Computed values

With rev-vdW-DF2, we obtain for the dissociation of adsorbed C2H4 into adsorbed CH2CH and H on CH-precovered Rh(111) (4.0 CH per nm²) (periodic surface cell of 1.01 square nanometres) a length of the breaking C-H bond in the transition state of 1.61 Å, a ν_imag of the transition state (magnitude, slab frozen) of 770 cm⁻¹, a q_Bader(ads) at the TS of -0.18 e and an E_ZPE(TS) − E_ZPE(IS) of -0.16 eV. Calculations on the reaction CH3CHC(O)CCHC* → CH2CHC(O)CCHC* + H* on Mo(110) with rev-vdW-DF2 yield a length of the breaking C-H bond in the transition state of 1.52 Å, a ν_imag of the transition state (magnitude, slab frozen) of 981 cm⁻¹, a q_Bader(ads) at the TS of -2.42 e and an E_ZPE(TS) − E_ZPE(IS) of -0.18 eV. With rev-vdW-DF2, we obtain for the reaction Ir(acac)(CO)2* → Ir(CH3C(O)CC(CH3)O)(CO)2* + H* on Ir(111) precovered with 7.4 O per nm² (1.61 nm² cell, acac: acetylacetonate) a length of the breaking C-H bond in the transition state of 1.51 Å, a ν_imag of the transition state (magnitude, slab frozen) of 697 cm⁻¹, a q_Bader(ads) at the TS of 0.03 e and an E_ZPE(TS) − E_ZPE(IS) of -0.19 eV. With rev-vdW-DF2, we obtain for cyclo[C(CH)CHCHCHCH]* + * → cyclo[C(C)CHCHCHCH]* + H* over Ru(0001) a length of the breaking C-H bond in the transition state of 1.60 Å, a ν_imag of the transition state (magnitude, slab frozen) of 829 cm⁻¹, a q_Bader(ads) at the TS of -0.76 e and an E_ZPE(TS) − E_ZPE(IS) of -0.12 eV. With rev-vdW-DF2, we obtain for cyclo[CCHCH2CHCHCH]* + * → cyclo[CCHCHCHCHCH]* + H* over Co(0001) a length of the breaking C-H bond in the transition state of 1.41 Å, a ν_imag of the transition state (magnitude, slab frozen) of 807 cm⁻¹, a q_Bader(ads) at the TS of -0.88 e and an E_ZPE(TS) − E_ZPE(IS) of -0.17 eV. Calculations on CHCHCHO* → CCHCHO* + H* on Cu(111) with rev-vdW-DF2 yield a length of the breaking C-H bond in the transition state of 1.74 Å, a ν_imag of the transition state (magnitude, slab frozen) of 874 cm⁻¹, a q_Bader(ads) at the TS of -0.81 e and an E_ZPE(TS) − E_ZPE(IS) of -0.16 eV.